Within HSE06, the neutral point defect V$_\text{O}$ in SrGa$_{2}$B$_{2}$O$_{7}$ in No. 63 is found to have a change of the net moment by a vacancy of 0.00 μB.